Simulation summary

When benzenethiol adsorbed on a-Al2O3 slab with 7.2 surface OH per nm² (lateral cell area: 1.11 nm²) is calculated with HSE06-D3(BJ)//r2SCAN+rVV10 (remark: not checked against measurements; one patch of a glass that a learned potential made; the slab has a lower form), the non-dissociative adsorption energy (negative if bound) is -1.21 eV.
When the elementary step H2* + Cl* → HCl* + H* on Al3Ti(110) with Al termination is calculated with optB88-vdW//rev-vdW-DF2 (remark: not checked against measurements), the energy change of the surface reaction, each species adsorbed on its own is 1.15 eV.
We ran r2SCAN ΔSCF on interstitial H next to interstitial N in 4H-SiC [P63mc] (4H polytype, charge 0, on the C site with 4 Si at 1.88 to 1.90 Å, atom: Si with 1 N at 1.69 Å and 3 C at 1.84 to 1.90 Å, 1.7 Å from the defect) (remark: such values missed their lab check; the frozen core may make Si's shifts 10 to 20% too large) and found that its Si 2p BE shift referenced to the same crystallographic site in the pristine host is -0.01 eV, its Si 2p XPS chemical shift vs. the mean of all silicon sites in the defect-free crystal is 0.01 eV, its Si 2p BE shift due to initial-state effects, relative to the same lattice site in the pristine bulk is -0.10 eV and its final-state contribution to the Si 2p core-level shift relative to the same site in the perfect crystal is 0.09 eV.
We ran PBEsol + Boltzmann transport on nickel monosilicide [Pmmn, orthorhombic] (a < b setting) (remark: the same calculation in r2SCAN missed its lab check) and found that its ρ_ph along the a axis at 373 K is 14.8 uOhm cm, its ρ_ph along the b axis at 373 K is 14.3 uOhm cm, its electrical resistivity due to phonon scattering at 373 K, current along c is 9.00 uOhm cm and its direction-averaged phonon-limited resistivity at 373 K is 12.1 uOhm cm.
We ran HSE06 (partly with r2SCAN force constants) + T-matrix and Boltzmann transport on Au substituting for Mg (Au_Mg) in magnesia (charge state +1, 2 unpaired electrons, free-carrier scattering neglected) (remark: the same calculation in r2SCAN missed its lab check on dopants that give free carriers; the defect's scattering is probably a little low; leaves out scattering by the defect's spin or reorientation) and found that its concentration of defects at which the phonon thermal conductivity at room temperature falls by 10% is 1.7e+19 cm^-3 and its concentration of defects at which the phonon thermal conductivity at room temperature falls by 50% is 2.7e+20 cm^-3.
We ran HISS on a Si dangling bond (backed by three Si, a model of the Pb1 centre) with N in place of the Si near the interface of Si4O5N2/Si(001) (d_int = 1.1 Å (in Si, from interface #2)) (remark: one site in one model; not checked against measurements) and found that its passivation reaction energy (negative if exothermic) exchanging atoms with N2 molecules and Si (Fermi level at mid-gap of Si) is -1.56 eV.
When interstitial Zn in Al7BN8 [Cm] (an ordered alloy) is calculated with DD-RSH-CAM (remark: a lower state may be missing; a further charge may be stable; this method missed its lab check), the highest stable charge state is 2 e and the minimum stable charge q_min is 0.00 e.
When an O atom (bonded to 3 In and 1 Ga; 3.85 Å from the defect) at an O vacancy holding two H (charge +2; as one H on metal and a hydroxyl; the missing O was bonded to 2 In and 2 Ga; nearest metals Ga at 1.8 Å, Ga at 2.2 Å, In at 2.4 Å, In at 2.5 Å and Zn at 3.5 Å) in a-In–Ga–Zn–O with cation ratio In:Ga:Zn = 4:2:3 is calculated with HSE06 on r2SCAN geometries (remark: such values missed their lab check; a learned potential made the glass), the ¹⁷O quadrupolar coupling constant C_Q is 1.33 MHz.
We ran r2SCAN on r2SCAN+rVV10 geometries on a free-standing (111) film of 5 cation layers cut from polar orthorhombic (Pca21) HfO2 (polar axis c, with 1 H2O taken up on each face and 1 × (H⁺ taken off on the positive face and H⁺ added on the negative face) per 45 Å² cell) (remark: not checked against measurements) and found that its surface formation energy (mean of both faces, relative to the crystal and free H2O at 0 K) is 0.82 J/m2, its relative energy (references: bulk monoclinic P21/c and free H2O, 0 K) is 291.1 meV per cation, its energy of the parent bulk crystal relative to the bulk monoclinic (P21/c) phase is 61.7 meV per cation and its energy change per cell on H2O uptake, relative to the bare film (negative if favourable) is -3.831 eV.
We ran r2SCAN on HSE06 geometries on the vacancy–C complex (V_Si–C_Si) in beta-trisilicon tetranitride [P6_3/m, hexagonal] (charge 0, spin 1, about C1 symmetry, nucleus: N with 2 Si at 1.63 to 1.64 Å, 2.97 Å from the atom with the most spin) (remark: the ground state is unsure; in a test radical the isotropic part was over 25% off the all-electron value) and found that its ¹⁴N Fermi contact hyperfine constant is 9.54 MHz and its axial part b of the ¹⁴N hyperfine interaction (A∥ = a_iso + 2b) is 2.73 MHz.
We ran HSE06 on r2SCAN geometries on an In atom (neighbours O at 2.05, 2.13, 2.14, 2.20, 2.24 and 2.64 Å; nearest metal Ga at 2.82 Å; 4.5 Å from the defect) at an O vacancy (charge +1; the missing O was bonded to 1 Ga and 2 Zn; nearest metals Ga at 1.5 Å, Zn at 2.0 Å, Zn at 2.0 Å, Ga at 2.9 Å and Ga at 3.0 Å) in melt-quenched amorphous InGaZnO4 (quench rate 3 K/ps) (remark: a learned potential made the glass; this form is never the stable one in HSE06) and found that its s contribution to the local spin moment in the PAW sphere is 0.002 electrons, its p-electron spin moment of the atom within its PAW sphere is 0.001 electrons and its net spin of d character in the atom's projector augmented-wave sphere is 0.001 electrons.
We ran r2SCAN ΔSCF on an In atom (with a share of the trapped electrons; neighbours O at 2.11, 2.14 and 2.15 Å; nearest metal Zn at 2.52 Å; 3.75 Å from the defect) at interstitial H (charge -1; as a hydroxyl; nearest metals Ga at 2.7 Å, Zn at 2.7 Å, In at 2.9 Å, In at 2.9 Å and In at 3.1 Å) in a-In–Ga–Zn–O with cation ratio In:Ga:Zn = 2:2:1 (remark: not checked against measurements; a learned potential made the glass; metals trap two of the electrons, and in HSE06 such forms are almost never as stable as charge +1; without the cell's charged background, about 0.2 eV higher per unit of positive charge) and found that its In 3d binding energy relative to the average for indium in the defect-free film is -0.39 eV.
We ran r2SCAN ΔSCF on r2SCAN+rVV10 geometries on an O atom (in a molecule with no bond to the surface; bonded to S; one of 2 alike) of intact adsorbed MeSO3H on amorphous SiO2 with 4.1 Si-CH3 groups/nm² (0.69 nm⁻² coverage) (remark: not checked against measurements; one small patch, and a learned potential made the glass) and found that its core-level shift (CLS) of O 1s with respect to O bound to S in the free methanesulfonic acid molecule is -1.69 eV, its initial-state part of the O 1s shift (relative to O bonded to S in gaseous MeSO3H) is -0.73 eV and its final-state (screening) part of the O 1s shift (relative to O bonded to S in gaseous MeSO3H) is -0.96 eV.
We ran B3LYP-D4/C-PCM on the first transition state in the aqueous cleavage of the Ge-O bond of GeCl(OH)2-OGeH3 (a cluster model of GeO2) by acid hydrolysis with H3O⁺ (3 further explicit waters, etchant at 1 mol/L, associative path; at this point: Ge-O forms and H transfer) and found that its Ge-O bond distance (bond to the leaving group) is 1.841 Å, its magnitude of the imaginary vibrational frequency is 485 1/cm, its forming Ge–O bond distance is 2.282 Å and its forming bond–leaving group bond angle is 175 deg.
When the breaking of the germanium–oxygen bond of GeF3-OSiH3, a cluster mimicking the oxide formed from SiGe, by the F⁻ ion in water (3 extra explicit H2O, [etchant] = 1 M, associative pathway) is calculated with ωB97M-V/C-PCM//B3LYP-D4 (remark: this method missed its lab check), the fourth transition-state free energy with respect to infinitely separated reactants (germanium–oxygen bond cleavage, 25 °C) is -54.8 kJ/mol and the relative free energy of the product complex (PC) at 25 °C, with the sum of the isolated reactants set to zero is -80.4 kJ/mol.
We ran DLPNO-CCSD(T)/CBS//B3LYP-D4 plus ωB97M-V/SMD solvation on Si–N bond cleavage in the silicon nitride cluster model SiF3-NHSiH3 by HF with HCl in aqueous solution (extra explicit H2O: 3, etchant: 1 mol/L, preassociated, mechanism: associative) (remark: this method missed its lab check; in ωB97M-V/SMD it lies below a neighboring minimum, so is no barrier from that side) and found that its Gibbs energy ΔG of transition state 2 (transfer of hydrogen) relative to the infinitely separated reactants at 25 °C is 15.7 kJ/mol.
When SiGe (F-43m) with P on 6.25% of the Si sites (1.5×10²¹ cm⁻³) (ordered alloy, periodic array of neutral dopants, at the undoped r2SCAN lattice, no spin-orbit coupling) is calculated with LAK on r2SCAN geometries (remark: the same calculation in HSE06 missed its lab check), the calculated shift in bandgap energy from the undoped to the doped crystal (host-like band edges) is 0.007 eV.
When Zr5SiSb3 [P6_3/mcm, hexagonal] (relaxed using the r2SCAN functional) is calculated with r2SCAN+SOC, the average carrier speed at the Fermi level is 3.72 ×10⁵ m/s.
We ran DFT (PBEsol) on diffusion of the Si self-interstitial along the coincidence interface of Si-terminated CoSi2(111) with Ti(0001) (7:12 coincidence cell, rotation angle 10.9°, Ti strained by -2.2% and -2.2%) (remark: the same calculation in r2SCAN missed its lab check; an idealized interface; may depend on the cell's width; metastable, as the host can rebuild around the defect; the defect probably lies lower away from the interface; not relaxed in its magnetic state; the defect's lowest form includes an antisite, and might come apart; the interface was relaxed in a higher electronic state) and found that its excess migration barrier over bulk for the easiest direction is -1.53 eV and its migration barrier in the easiest direction minus the bulk's, plus the segregation energy is -2.98 eV.
We ran HSE06 on r2SCAN geometries on an In atom (bonded to 5 O; 3.13 Å from the defect) at an O vacancy (charge +2; the missing O was bonded to 1 In, 1 Ga and 2 Zn; nearest metals Zn at 2.6 Å, Zn at 2.9 Å, Ga at 3.1 Å, In at 3.1 Å and In at 3.4 Å) in a-In–Ga–Zn–O with cation ratio In:Ga:Zn = 3:1:2 (remark: such values missed their lab check, which had only other elements; a learned potential made the glass; includes a lasting rearrangement of the glass) and found that its QCC C_Q for In-115 is 365 MHz.
We ran scalar-relativistic Hartree-Fock on an isolated pair of neutral Br atoms (lowest electronic state found, relative to the separate atoms) (remark: not checked against measurements) and found that its interatomic potential energy U(r) at r = 0.3 Å is 7908.1 eV, its interatomic potential energy U(r) at r = 0.35 Å is 5330.9 eV, its interatomic potential energy U(r) at r = 0.4 Å is 3726.1 eV, its interatomic potential energy U(r) at r = 0.45 Å is 2653.5 eV, its interatomic potential energy U(r) at r = 0.5 Å is 1955.2 eV and its interatomic potential energy U(r) at r = 0.6 Å is 1103.1 eV.
When the isolated neutral Cl–Hf diatomic system (spin treatment: unrestricted, state: lowest found) is calculated with scalar-relativistic r2SCAN, the net number of unpaired electrons at 0.7 Å is 1, the net number of unpaired electrons at 0.8 Å is 1, the net number of unpaired electrons at 0.9 Å is 1, the net number of unpaired electrons at 1 Å is 1, the net number of unpaired electrons at 1.1 Å is 3 and the net number of unpaired electrons at 1.2 Å is 3.
We ran DFT (r2SCAN) on V_O defect in the interface region of a-HfO2 on a-InGaZnO4 (6.3 Å into the amorphous InGaZnO4 from interface 1, total charge +1, reaction: H in the O vacancy → the vacancy + H on a nearby anion) (remark: one path at one site in one model; not checked against measurements) and found that its E_TS − E_IS is 1.35 eV, its activation energy for the reverse reaction, E_a,r is 1.56 eV and its ΔE_rxn is -0.21 eV.
When Si–N bond cleavage in SiF3-NHSiH3 (a silicon nitride cluster model) by HF2⁻ with NH4⁺ in aqueous solution (extra explicit H2O: 3, etchant: 1 mol/L, preassociated, mechanism: associative) is calculated with LC-ωPBE-D3(BJ)/SMD//B3LYP-D4 (remark: this method missed its lab check; the change with temperature is unreliable; rough, as its top isn't a saddle; ωB97M-V's Si-N barriers are far below those from measured etch rates), the log10 of the pseudo-first-order Eyring rate constant per bond in s⁻¹ at 80 °C and 1 mol/L preassociated etchant is 7.4.
When V in place of W in free-standing 2H-WSe2 (monolayer) is calculated with rev-vdW-DF2 (remark: not checked against measurements), the E_form (neutral) relative to body-centered cubic V and W is -0.22 eV.
We ran r2SCAN+rVV10 on wurtzite AlN alloyed with Dy at 25% of the cation sites (σ = 0, single SQS configuration, Al36Dy12N48) and found that its open-circuit LA velocity along c, v_L^D is 7.59 km/s.
We ran PBEsol ΔSCF on r2SCAN+rVV10 geometries on a surface Zn atom (bonded to 4 O; 1.3 Å below the adsorbate-free surface's top heavy atom; one of 2 alike) beside intact adsorbed EtOH on hydroxylated (0001) surface of wurtzite ZnO with 5.6 bridging OH groups per nm² (0.92 nm⁻² coverage) (remark: the slab has an unscreened polarization field; the slab's own field lowers the top's lines by roughly 0.2 eV against the substrate's; at best metastable, as a reacted form is lower; a bond of the surface opens) and found that its Zn 2p3/2 BE shift from the substrate signal is 0.42 eV.
We ran B3LYP-D4/C-PCM on the first intermediate in the aqueous cleavage of the Si-Si bond of Si(OH)F-Si on an edge of a ten-atom cage cut from silicon and capped with H, as on a (100) face (a cluster model of silicon) by F⁻ (3 further explicit waters, etchant at 1 mol/L, associative path; at this point: adduct) and found that its Si-Si bond distance (bond to the leaving group) is 2.362 Å.
When Al(Me-amd)(C2H5)2 adsorbed on Al-terminated θ-CuAl2(001) (Me-amd: N,N'-dimethylacetamidinate) is calculated with rev-vdW-DF2 (remark: this method missed its lab check), the adsorption energy E_ads (negative = bound) is -1.79 eV and the formation energy ΔE_f with respect to solid aluminum and gaseous CH4, NH3 and H2 is 4.35 eV.
When the Σ51 (117)[1-10] symmetric tilt grain boundary in fcc Cu is calculated with LAK + Landauer transport (remark: the same calculation in r2SCAN missed its lab check), the resistance–area product (RA) is 0.127 fΩ m², the mean electron reflectivity is 12.5 % and the G/A (Landauer) is 0.9814 ×10¹⁵ S/m².
When C49 zirconium disilicide (r²SCAN geometry, c < a < b setting) is calculated with LAK + Boltzmann transport with a constant mean free path (remark: not checked against measurements), the transverse orbital magnetoresistance ratio averaged over three axes for field times mean free path of 100 T nm is 1.5 %, the transverse orbital magnetoresistance ratio averaged over three axes for field times mean free path of 1000 T nm is 49 %, the three-axis-averaged longitudinal orbital magnetoresistance at Bλ = 100 T·nm is 0.96 % and the three-axis-averaged longitudinal orbital magnetoresistance at Bλ = 1000 T·nm is 29 %.
We ran DFT (PBEsol) on Si-doped t-ZrO2 (P42/nmc, 3.12% Si on cation sites) (σ = 0, single SQS configuration, Zr31SiO64) (remark: not checked against measurements) and found that its min(a_pc, b_pc, c_pc) is 5.063 Å, its intermediate pseudocubic lattice parameter is 5.063 Å and its longest pseudocubic lattice parameter is 5.165 Å.